{"compound": "C8H9IN2O3", "space_group": "P-1", "method": "r²SCAN+D3(BJ)", "calculated band gap [eV]": 3.38}